DFT results

In the lab, NaF (Fm-3m) shows a band gap of 11.6 eV (NaCl structure). At the HSE06@PBE level, villiaumite (NaF) shows a theoretical E<sub>gap</sub> of 8.23 eV. According to WC, a neutral Al monovacancy (V<sub>Al</sub>) in Mo<sub>2</sub>AlC MAX phase (32-atom supercell) has a near-Fermi-level density of states (DOS, window half-width ≈ 0.4 eV) of 0.556 states/eV per atom. According to r2SCAN meta-GGA, a nanosheet of CoPd<sub>5</sub>I<sub>2</sub> (I4/mmm) (number of layers: 2) has a theoretical E<sub>gap</sub> of 0.00 eV. At the GGA-PBEsol level, a (100)-oriented HfNi<sub>2</sub>Si<sub>2</sub> surface (I4/mmm) (3.7 Å thick film) shows a surface energy per unit area of 2.31 J/m2. According to GGA-PBE, a (11-20)-oriented rhombohedral Sb surface (R-3m) (19.5 Å thick film) (remark: doubtful: it includes the strain energy of another functional's geometry) has a surface energy per unit area of 0.40 J/m2. According to GGA-PBE, a (010)-oriented MgSn<sub>2</sub>O<sub>3</sub> surface (P2<sub>1</sub>/m) (8.0 Å thick film) has a theoretical E<sub>gap</sub> of 1.37 eV. According to DFT-LDA, ScNi<sub>6</sub>C<sub>2</sub>Te<sub>2</sub> (Pm) has a near-Fermi-level density of states (DOS, window half-width ≈ 0.4 eV) of 0.576 states/eV per atom. According to revPBE+D3(BJ), a Cd substitutional on Li (Cd<sub>Li</sub>) in rock-salt LiF (site fraction 1/16) (remark: doubtful: it includes the strain energy of another functional's geometry) has a substitution energy E<sub>sub</sub> of 6.53 eV. At the r2SCAN meta-GGA level, a Se substitutional on As (Se<sub>As</sub>) in GaAlNAs (P3m1) (site fraction 1/9) shows a near-Fermi-level density of states (DOS, window half-width ≈ 0.4 eV) of 0.067 states/eV per atom. According to GGA-PBE, Sn<sub>2</sub>Si<sub>3</sub>C<sub>2</sub>Ge<sub>3</sub> (Cm) has a ΔE<sub>f</sub> of 0.35 eV/atom. At the GGA-PBEsol level, the (001) surface of Co2Pd (Immm) (4.0 Å film) shows a total magnetic moment per atom of 1.43 μB per atom. According to PBE+D3(BJ), a Te substitutional on S (Te<sub>S</sub>) (site 1 of 3) in HfZrS<sub>3</sub>Se (P3m1) (site fraction 1/12) has a length of lattice vector a of 3.666 Å, a unit cell dimension c of 11.88 Å, a ⟨d<sub>NN</sub>⟩ (dopant site, 3-fold coordination) of 2.883 Å and a change in average atomic volume of 3.117 %.